orthorhombic TiMo5IrAg (Pmm2), point defect Au(Ag), 1 out of 4; vdW-DF-cx (remark: doubtful: it includes the strain energy of another functional's geometry); substitution energy: -0.94 eV
monoclinic Mg2Ge2PAs3 (C2), point defect Sn(Ge), 1 out of 8; LDA (remark: doubtful: it includes the strain energy of another functional's geometry); substitution energy: -0.06 eV
orthorhombic Na2AgP (Cmcm), point defect Cd(Na), 1 out of 16; LDA (remark: doubtful: it includes the strain energy of another functional's geometry); substitution energy: 1.02 eV
tetragonal HfGeSe (P4/nmm), point defect Cl(Se), 1 out of 16; LDA (remark: doubtful: it includes the strain energy of another functional's geometry); substitution energy: 0.34 eV
HfTeSe4, S substituting for Se (next to 2 Hf and 1 Te) in a sheet, 1 in 24; AM05 (remark: doubtful: it includes the strain energy of another functional's geometry); substitution energy: -0.21 eV
tetragonal TaMoN (P4/nmm), point defect Cl(N), 1 out of 8; PET-MAD-S 1.6 (machine-learned potential); substitution energy: 4.82 eV
tetragonal TaW (P4/nmm), point defect Sc(Ta), 1 out of 16; PET-OMat-S (machine-learned potential); substitution energy: 1.17 eV
pseudowollastonite-type SrSiO3, point defect Au(Si) (site 2 of 2), 1 out of 6; r²SCAN; substitution energy: 11.79 eV
trigonal HfZr2SnSe8 (P-3m1), point defect Nb(Hf), 1 out of 4; r²SCAN (remark: doubtful: it includes the strain energy of another functional's geometry); substitution energy: 2.18 eV
HfTa5N6 (P-3m1), C substituting for N (site 3 of 3), 1 in 24; r²SCAN; substitution energy: 1.30 eV
triclinic RhSi3As2 (P1), point defect Fe(Rh) (site 2 of 2), 1 out of 6; PBEsol (remark: doubtful); substitution energy: 1.45 eV
Mo4AlGeC2 (P-6m2), Pb substituting for Ge, 1 in 4; LDA (remark: doubtful: it includes the strain energy of another functional's geometry); substitution energy: 1.63 eV
2H-NbSe2 (P63/mmc), Br substituting for Se, 1 in 16; rVV10; substitution energy: -0.85 eV
rhombohedral Y3ScO6 (R-3), point defect Ge(Sc) (site 1 of 2), 1 out of 4; r²SCAN; substitution energy: 7.43 eV
hexagonal Mg5ZnGa2 (P63/mmc), point defect Au(Mg) (4-fold site), 1 out of 30; r²SCAN; substitution energy: -0.75 eV
hexagonal Cs2Ni3S4 (P63/mmc), point defect Se(S) (site 1 of 2), 1 out of 16; r²SCAN+rVV10; substitution energy: 0.43 eV